Simulation summary

the bcc W(110) / one sheet of h-BN / bcc W(110) junction (listed from the bottom up, matched at 7:9:7 surface cells, strained by up to 1.6%, each crystal's close-packed rows turned from the last one's by 6° then 6°, taking the sheet's zigzag rows) was studied in vdW-DF-cx (remark: the same calculation in r2SCAN missed its lab check; an idealized interface; a layer is distorted or partly rebuilt), where its work of adhesion (between the lower W and the h-BN) equals 1.46 J/m².